formula  space group  functional  mean distance from Ir to its 8 nearest neighbours [Å]
Al<sub>4</sub>Ir<sub>3</sub>  C2/m  PBE  2.600